Task: estimate the r²SCAN result for ZrIrPdGa in F-43m.
Answer: Ga 4s electron count per atom (filled states) 1.2, normalized first moment of the occupied Ga 4s projected density of states about E<sub>F</sub> -7.42 eV, Ga 4p electron count per atom (filled states) 2.4 and normalized first moment of the occupied Ga 4p projected density of states about E<sub>F</sub> -3.88 eV

Q: What does r²SCAN give for CeIr<sub>2</sub>B<sub>2</sub>C in No. 139?
A: The nearest-neighbour bond length d(B–C) is 1.52 Å, the nearest-neighbour bond length d(Ir–B) is 2.20 Å and the nearest-neighbour bond length d(Ce–C) is 2.72 Å.

Q: What does r²SCAN give for Nb<sub>12</sub>PdGa<sub>3</sub> in No. 47?
A: The Fermi-level DOS projected onto Nb 4d orbitals (per eV per Nb atom) is 1.44, the Fermi-level DOS projected onto Pd 4d orbitals (per eV per Pd atom) is 0.55, the Fermi-level DOS projected onto Ga 4s orbitals (per eV per Ga atom) is 0.042 and the Fermi-level DOS projected onto Ga 4p orbitals (per eV per Ga atom) is 0.35.

Q: What does r²SCAN give for ScRhAgAu in No. 47?
A: The bare plasma frequency ω<sub>pl</sub> is 3.23 eV, the Fermi-surface rms average of v<sub>F</sub> is 7.11 ×10⁵ m/s, the resistivity–mean free path product (ρλ) is 35.4 ×10⁻¹⁶ Ω m², the minimum plasma energy ħω_p is 3.00 eV, the ω<sub>p</sub>,max is 3.40 eV and the product of resistivity and electron mean free path along the most favourable axis is 32.8 ×10⁻¹⁶ Ω m².

Q: What does r²SCAN give for Pd<sub>5</sub>Ge<sub>3</sub> in No. 15?
A: The Pd 4d electron count per atom (filled states) is 9.3, the normalized first moment of the occupied Pd 4d projected density of states about E<sub>F</sub> is -3.54 eV, the Ge 4s electron count per atom (filled states) is 1.4, the normalized first moment of the occupied Ge 4s projected density of states about E<sub>F</sub> is -9.36 eV, the Ge 4p electron count per atom (filled states) is 2.7 and the normalized first moment of the occupied Ge 4p projected density of states about E<sub>F</sub> is -4.15 eV.

Q: What does r²SCAN give for RbKZrF<sub>6</sub> in No. 163?
A: The c-axis hole effective mass is 38 m_0.

Task: estimate the r²SCAN result for Gd2US5 in No. 62.
Answer: nearest-neighbour bond length d(U–S) 2.65 Å and nearest-neighbour bond length d(Gd–S) 2.82 Å

Task: estimate the r2SCAN+rVV10 result for Ca2CeCl8 in No. 12.
Answer: hole eff. mass (a direction) 2.7 m_0, effective hole mass parallel to b 3.4 m_0 and hole effective mass perpendicular to the ab plane 20 m_0

Q: What does r2SCAN+rVV10 give for Gd<sub>10</sub>C<sub>4</sub>Cl<sub>17</sub> in No. 2?
A: The elastic tensor component C<sub>44</sub> is 9.3 GPa, the elastic tensor component C<sub>55</sub> is 12.9 GPa, the elastic tensor component C<sub>66</sub> is 11.9 GPa, the elastic tensor component C<sub>14</sub> is 0.5 GPa, the elastic tensor component C<sub>15</sub> is 0.1 GPa and the elastic tensor component C<sub>16</sub> is -3.2 GPa.

Q: What does r²SCAN give for Y<sub>6</sub>SbAs<sub>3</sub>P<sub>2</sub> in No. 12?
A: The calculated E<sub>g</sub> is 0.0 eV.

Task: estimate the r²SCAN result for MnFe<sub>6</sub>Al<sub>3</sub> in No. 11.
Answer: nearest-neighbour Fe–Fe distance 2.41 Å, nearest-neighbour bond length d(Fe–Al) 2.47 Å and nearest-neighbour bond length d(Mn–Al) 2.52 Å

Q: What does r2SCAN+rVV10 give for Ca<sub>5</sub>YTe<sub>6</sub> in No. 12?
A: The V/N is 31 Å3/atom.

Task: estimate the r²SCAN result for SrCaPtGa in No. 38.
Answer: elastic tensor component C<sub>11</sub> 70.1 GPa, elastic tensor component C<sub>12</sub> 30.3 GPa, elastic tensor component C<sub>13</sub> 21.7 GPa, elastic tensor component C<sub>22</sub> 59.4 GPa, elastic tensor component C<sub>23</sub> 33.4 GPa and elastic tensor component C<sub>33</sub> 51.7 GPa

Task: estimate the r²SCAN result for FeCo<sub>4</sub>Ir in No. 123.
Answer: intensity reflection coefficient at 450 nm 54 %, intensity reflection coefficient at 550 nm 50 %, intensity reflection coefficient at 633 nm 58 % and intensity reflection coefficient at 650 nm 61 %

Q: What does r2SCAN+rVV10 give for YTe5 in Cmcm?
A: The small-sphere absorption in water over the 400–700 nm range is 26 μm²/μm³ and the small-sphere absorption in water over the 700–1350 nm range is 4.0 μm²/μm³.

Task: estimate the r2SCAN+SOC result for C18H18SiSn in P-1.
Answer: SOC-induced valence-band spin splitting 0.00 meV, linear-in-k valence-band spin-splitting parameter 0.00 eV Å, SOC-induced conduction-band spin splitting 0.00 meV and spin-splitting coefficient α<sub>CB</sub> 0.00 eV Å